Computed values

PBEsol gives substitutional copper on the nickel site (next to 8 Al and 6 Ni) in RuNi3Al4 (No. 123) (substituted fraction x = 1/12) a DOS within ~0.4 eV of EF of 0.451 states/eV per atom. WC predicts that the (10-10) surface of Co2Ga2Ge (P-3m1) (6.8 Å film) has an E_vac − EF of 4.6 eV. PBEsol gives a (100) slab of Sc4GeO8 (No. 12) (10.1 Å thin film) an ionization potential of 8.3 eV. r2SCAN predicts that substitutional aluminum on the zinc site in V2Ir3Zn (No. 123) (substituted fraction x = 1/4) has a ΔE_sub of -1.3 eV. PBEsol gives substitutional hafnium on the titanium site in TiCoCuAl (No. 216) (substituted fraction x = 1/8) a DOS within ~0.4 eV of EF of 0.741 states/eV per atom. r2SCAN+SOC gives neutral zinc on the tin site in ScZnSn (No. 62) (24-atom host supercell, chemical potentials taken from the elemental phases) (remark: doubtful: it includes the strain energy of another functional's geometry) a formation energy of 0.1 eV. HSE03+SOC predicts that a (10-11) slab of hcp tin (No. 194) (10.2 Å thin film) has an E_vac − EF of 4.2 eV. As measured, Sn (white tin, I41/amd) has a work function of 4.4 eV. HSE12 predicts that substitutional indium on the niobium site (site 2 of 2) in niobium diselenide (No. 194) (substituted fraction x = 1/12) has a DOS within ~0.4 eV of EF of 0.457 states/eV per atom. PBEsol gives BeNaAgSiSe4 (No. 82) a bulk modulus K of 49 GPa. HSE06 gives a (10-10) slab of Co3AuSn2 (No. 164) (7.5 Å thin film) a theoretical energy gap of 0.0 eV. PBEsol predicts that a (100) slab of Fe2Ni5 (No. 12) (5.0 Å thin film) has an E_vac − EF of 4.8 eV. MS0 gives a (010) slab of ordered AlAs0.6Sb0.4 (No. 8) (4.2 Å thin film) an ionization potential of 5.6 eV. MACE-MPA-0 (machine-learned potential) gives ZnAuAg3 (No. 8) a bulk modulus K of 88 GPa. SCAN gives Ba2Mg2Sb2O (No. 194) a theoretical max. energy gap near EF of 1.165 eV and a theoretical HOMO-LUMO energy gap ΔEHL of 1.165 eV. PBEsol gives a (100) slab of SrZn2Ge2 (No. 129) (4.3 Å thin film) (remark: doubtful) a DOS within ~0.2 eV of EF of 0.558 states/eV per atom. r2SCAN gives a (110) slab of TaOsSb (No. 216) (13.1 Å thin film) a surface energy γ of 2.1 J m⁻². r2SCAN+rVV10 gives substitutional lead on the zirconium site (14-fold site) in Zr3AlN (No. 63) (8.33% Pb-doped) a DOS within ~0.4 eV of EF of 0.525 states/eV per atom. r2SCAN gives Pt2CoNi3Cu6 (No. 8) a ΔEf of 0.0 eV atom⁻¹. BLYP gives Cs3Rb2CuSb2 (No. 166) a bulk modulus K of 12 GPa. PBEsol predicts that substitutional zinc on the magnesium site in MgCdSSe (No. 123) (substituted fraction x = 1/8) has a DOS within ~0.4 eV of EF of 0.161 states/eV per atom. PBEsol gives a (010) slab of Sc2Ru3Al (No. 65) (13.1 Å thin film) a DOS within ~0.2 eV of EF of 0.933 states/eV per atom. HISS predicts that a (110) slab of Hf2ZnIn (No. 123) (6.4 Å thin film) has an E_vac − EF of 3.9 eV. HSE06 gives NaAlSe2 (No. 122) an a of 6.572 Å and a cell parameter along the c axis of 9.797 Å. PBEsol gives Ge substituting for As in CaRu2As2 (I4/mmm) (1 in 10) a DOS within ~0.4 eV of EF of 0.374 states/eV per atom. WC predicts that Ni6CoPt (No. 187) has a DOS within ~0.4 eV of EF of 1.515 states/eV per atom, a spin polarization around the Fermi energy of -65.68 % and a highest spin magnetic moment among all atomic sites of 1.886 μ_B. HSE06 gives a (110) slab of ZrAgAl (No. 63) (9.1 Å thin film) an E_vac − EF of 3.2 eV. r2SCAN+rVV10 gives substitutional zirconium on the tin site in rock-salt tin telluride (substituted fraction x = 1/16) a ΔE_sub of -0.1 eV. HSE06 gives TaWMo14 (P4/mmm) a DOS within ~0.4 eV of EF of 0.413 states/eV per atom. HISS gives V7Pt (No. 139) a DOS within ~0.4 eV of EF of 0.552 states/eV per atom. HSE06 predicts that InGa6P3As4 (No. 160) has a theoretical max. energy gap near EF of 1.502 eV and a theoretical HOMO-LUMO energy gap ΔEHL of 1.502 eV. PET-OMat-S (machine-learned potential) predicts that neutral platinum on the lanthanum site in La2Pt8P (No. 8) (33-atom host supercell, chemical potentials taken from the elemental phases) has a formation energy of 5.3 eV. optB88-vdW predicts that a neutral O interstitial in TaCr3Al2C2 (P3m1) (32-atom cell) (remark: doubtful: the average over energy may be far from the value at the Fermi level itself, and can even change the other way) has a DOS within ~0.4 eV of EF of 0.727 states/eV per atom.